First-principles data

We ran r²SCAN on the carbon–nitrogen complex (C<sub>Ge</sub>–N<sub>Ge</sub>) in Ge (total spin moment of 1 μB in the -2 charge state and 0 μB in the -3 charge state) (remark: it has rearranged away from the named sites; one charge is never the lowest (negative U); other motions may carry the capture; depends on the cell's size; one charge would lose its carrier to a band; such barriers missed their lab check, and real ones can be far lower) and found that its Marcus barrier for hole capture in charge state -3 is 0.78 eV. We ran DD-r2SCAN on Cd on Ga's site next to a vacancy of Ga in wurtzite GaN (space group P63mc) (net spin 2 μB at charge 0 and 3 μB at charge -1, in a metastable form at charge 0) (remark: the same atoms are lower as another defect; may be a broken-symmetry spin state; the spin is unsure; the carrier changes its orbital on the way; such barriers missed their lab check, and real ones can be far lower) and found that its Marcus barrier for hole capture in charge state -1 is 0.32 eV. When a missing magnesium atom (v<sub>Mg</sub>) in MgO (total spin moment of 2 μB in the 0 charge state and 1 μB in the -1 charge state) is calculated with DD-r2SCAN (remark: such barriers missed their lab check, and real ones can be far lower), the Marcus barrier for hole capture in charge state -1 is 0.02 eV. We ran r²SCAN on C on O's site in hexagonal La2O3 (space group P-3m1) (net spin 0 μB at charge +6 and 1 μB at charge +5, in a metastable form at charge +6) (remark: one charge is never the lowest (negative U); an unsure charge correction; other motions may carry the capture; such barriers missed their lab check, and real ones can be far lower) and found that its nonradiative electron capture barrier in the Marcus approximation, charge state +6 before capture is 0.03 eV. We ran HISS on Pd on Ti's site in rutile TiO2 (space group P42/mnm) (net spin 1 μB at charge -1 and 2 μB at charge -2) (remark: depends on the cell's size; such barriers missed their lab check, and real ones can be far lower) and found that its nonradiative electron capture barrier in the Marcus approximation, charge state -1 before capture is 0.03 eV. When Au on Si's site next to interstitial Cr in diamond cubic Si (space group Fd-3m) (net spin 2 μB at charge +1 and 3 μB at charge 0) is calculated with HSE06 (remark: may be a broken-symmetry spin state; such barriers missed their lab check, and real ones can be far lower), the nonradiative electron capture barrier in the Marcus approximation, charge state +1 before capture is 2.11 eV, the classical barrier to hole trapping by the defect in charge state 0, from configuration-coordinate curves is 0.09 eV and the Marcus barrier for hole capture in charge state 0 is 0.08 eV. We ran r²SCAN on an interstitial nitrogen atom (N<sub>i</sub>) in ZrHfO<sub>4</sub> (space group Pc) (spin-polarized, total moment 0 μB at charge state +5 and 1 μB at charge state +4, not the lowest-energy structure but a metastable one at charge state +5) (remark: one charge is never the lowest (negative U); an unsure charge correction; other motions may carry the capture; one charge would lose its carrier to a band; a lower structure may be missing; from an extrapolated curve; such barriers missed their lab check, and real ones can be far lower) and found that its nonradiative electron capture barrier in the Marcus approximation, charge state +5 before capture is 2.24 eV. We ran HSE06 on the vacancy–hydrogen complex (v<sub>C</sub>–H<sub>i</sub>) in 4H-SiC (at a hexagonal (h) C lattice site, total spin moment 0 μB in the +3 charge state and 1 μB in the +2 charge state, a metastable rather than ground state in the +3 charge state) (remark: one charge is never the lowest (negative U); other motions may carry the capture; the carrier changes its orbital on the way; one vibration describes it poorly; such barriers missed their lab check, and real ones can be far lower) and found that its nonradiative electron capture barrier in the Marcus approximation, charge state +3 before capture is 0.91 eV. We ran HSE06 on a silver atom occupying an indium lattice site (Ag<sub>In</sub>) in bixbyite In<sub>2</sub>O<sub>3</sub> (space group Ia-3) (In site, CN = 6 (O), d<sub>avg</sub> = 2.18 Å, M = 0 μB (q = +2), 1 μB (q = +1)) (remark: a lower electronic state was found; such barriers missed their lab check, and real ones can be far lower) and found that its nonradiative electron capture barrier in the Marcus approximation, charge state +2 before capture is 0.39 eV. We ran HISS on the carbon–vacancy complex (C<sub>Si</sub>–v<sub>O</sub>) in α-quartz SiO<sub>2</sub> (spin-polarized, total moment 1 μB at charge state +1 and 0 μB at charge state 0, not the lowest-energy structure but a metastable one at charge state 0) (remark: one charge is never the lowest (negative U); one vibration describes it poorly; such barriers missed their lab check, and real ones can be far lower) and found that its Marcus barrier for hole capture in charge state 0 is 0.02 eV. When a carbon atom occupying an aluminum lattice site (C<sub>Al</sub>) in α-Al<sub>2</sub>O<sub>3</sub> (spin-polarized, total moment 0 μB at charge state -1 and 1 μB at charge state -2, not the lowest-energy structure but a metastable one at charge state -1) is calculated with HISS (remark: it has rearranged away from the named sites; one charge is never the lowest (negative U); one vibration describes it poorly; other motions may carry the capture; such barriers missed their lab check, and real ones can be far lower), the nonradiative electron capture barrier in the Marcus approximation, charge state -1 before capture is 0.02 eV. When a phosphorus atom occupying a silicon lattice site (P<sub>Si</sub>) in sinoite (Si<sub>2</sub>N<sub>2</sub>O) (total spin moment of 0 μB in the -1 charge state and 1 μB in the -2 charge state) is calculated with r²SCAN (remark: it has rearranged away from the named sites; one charge is never the lowest (negative U); from an extrapolated curve; such barriers missed their lab check, and real ones can be far lower), the nonradiative electron capture barrier in the Marcus approximation, charge state -1 before capture is 0.51 eV. We ran HSE06 on a phosphorus atom occupying an oxygen lattice site (P<sub>O</sub>) in β-Ga<sub>2</sub>O<sub>3</sub> (on the O site with 4 Ga neighbours at a mean 2.01 Å, and after taking an electron on the O site with 3 Ga neighbours at a mean 1.87 Å, net spin 0 μB at charge +7 and 1 μB at charge +6) (remark: it has rearranged away from the named sites; the same atoms are lower as another defect; one charge is never the lowest (negative U); an unsure charge correction; one vibration describes it poorly; the host also self-traps holes; from an extrapolated curve; such barriers missed their lab check, and real ones can be far lower) and found that its Marcus barrier for hole capture in charge state +6 is 0.07 eV. We ran HISS on the hydrogen–oxygen complex (H<sub>i</sub>–O<sub>i</sub>) in monoclinic HfO<sub>2</sub> (spin-polarized, total moment 0 μB at charge state +1 and 1 μB at charge state 0, not the lowest-energy structure but a metastable one at charge state 0) (remark: a lower electronic state was found; one charge is never the lowest (negative U); the host also self-traps holes; from an extrapolated curve; such barriers missed their lab check, and real ones can be far lower) and found that its Marcus barrier for hole capture in charge state 0 is 0.03 eV. When Au on Zr's site in monoclinic ZrO2 (space group P21/c) (net spin 0 μB at charge +1 and 1 μB at charge 0) is calculated with HISS (remark: one charge is never the lowest (negative U); the carrier changes its orbital on the way; one vibration describes it poorly; the host also self-traps holes; from an extrapolated curve; such barriers missed their lab check, and real ones can be far lower), the Marcus barrier for hole capture in charge state 0 is 0.15 eV. When the boron–vacancy complex (B<sub>Si</sub>–v<sub>N</sub>) in beta-Si<sub>3</sub>N<sub>4</sub> (N site, CN = 3 (Si), d<sub>avg</sub> = 1.73 Å, M = 0 μB (q = +2), 1 μB (q = +1)) is calculated with HSE06 (remark: one charge is never the lowest (negative U); such barriers missed their lab check, and real ones can be far lower), the nonradiative electron capture barrier in the Marcus approximation, charge state +2 before capture is 0.52 eV, the classical barrier to hole trapping by the defect in charge state +1, from configuration-coordinate curves is 0.02 eV and the Marcus barrier for hole capture in charge state +1 is 0.03 eV. When a nitrogen atom occupying an oxygen lattice site (N<sub>O</sub>) in hafnon (HfSiO<sub>4</sub>) (spin-polarized, total moment 2 μB at charge state +3 and 1 μB at charge state +2, not the lowest-energy structure but a metastable one at charge state +2) is calculated with HSE06 (remark: one charge is never the lowest (negative U); the same atoms are lower as another defect; the spin is unsure; such barriers missed their lab check, and real ones can be far lower), the nonradiative electron capture barrier in the Marcus approximation, charge state +3 before capture is 2.03 eV, the classical barrier to hole trapping by the defect in charge state +2, from configuration-coordinate curves is 0.00 eV and the Marcus barrier for hole capture in charge state +2 is 0.01 eV. We ran HISS on a vacancy of P in zinc-blende GaP (space group F-43m) (net spin 0 μB at charge +3 and 1 μB at charge +2) (remark: one charge is never the lowest (negative U); other motions may carry the capture; such barriers missed their lab check, and real ones can be far lower) and found that its nonradiative electron capture barrier in the Marcus approximation, charge state +3 before capture is 1.71 eV. When a missing aluminum atom (v<sub>Al</sub>) in AlAs (total spin moment of 2 μB in the -1 charge state and 1 μB in the -2 charge state) is calculated with HSE06 (remark: the spin is unsure; the carrier changes its orbital on the way; such barriers missed their lab check, and real ones can be far lower), the nonradiative electron capture barrier in the Marcus approximation, charge state -1 before capture is 0.52 eV and the Marcus barrier for hole capture in charge state -2 is 0.51 eV.